Crystal & System & Theory & Remark & Result \\
\hline
sapphire (aluminium oxide) & Pt interstitial (Pt$_{i}$), charge -1, spin 1/2, about C1 symmetry, nucleus: O with 3 Al at 1.78 to 1.89 Å and 1 Pt at 2.24 Å, 2.24 Å from the atom with the most spin & PBEsol on HSE06 geometries & this charge is never the stable one & ¹⁷O A$_{iso}$ -120 MHz; anisotropic part b of the ¹⁷O hyperfine interaction (A∥ = a$_{iso}$ + 2b) -16.5 MHz; quadrupolar coupling constant χ of oxygen-17 -1.53 MHz; ∫(ρ↑ − ρ↓) dV over the atom's Voronoi cell 0.106 electrons \\
free-standing HfO$_2$ slab (parent phase: polar orthorhombic Pca21, orientation: (010), cation layers: 6) & without surface passivation, polar axis along [001] & LDA on r2SCAN+rVV10 geometries & not checked against measurements; it may have no barrier to the lower form; only metastable & specific surface energy (mean of both faces) 2.13 J/m2; total energy relative to the bulk m-phase (P21/c) 632.1 meV per cation; absolute electrostatic potential energy difference between the vacuum regions on either side of the slab 0.00 eV \\
gaseous CoH(iPr-amd) & name: (N,N'-diisopropylacetamidinato)hydridocobalt & G0W0@ωB97X-D3(BJ)//ωB97X-D3(BJ) & not checked against measurements & binding energy of occupied level 31, counted from the highest, with levels of like energy grouped 14.8 eV; binding energy of occupied level 32, counted from the highest, with levels of like energy grouped 15.3 eV; binding energy of occupied level 33, counted from the highest, with levels of like energy grouped 15.4 eV; binding energy of occupied level 34, counted from the highest, with levels of like energy grouped 16.2 eV; binding energy of occupied level 35, counted from the highest, with levels of like energy grouped 16.3 eV; binding energy of occupied level 36, counted from the highest, with levels of like energy grouped 16.8 eV \\
free-standing β-Ga$_2$O$_3$ (100) slab (C2/m phase) with 6 cation layers & hkl referred to a 12.2×3.0×5.8 Å cell, p(2×1) surface cell, clean surfaces, 2 Zn substituting Ga and 1 O vacancy per 35 Å², dopants in the topmost cation layer & r2SCAN on r2SCAN+rVV10 geometries & not checked against measurements & solution energy (taking up wurtzite ZnO and giving off β-Ga2O3) 0.433 eV per Zn; doping-induced change in the vacuum level difference (dopant-side surface minus opposite surface) -0.26 eV \\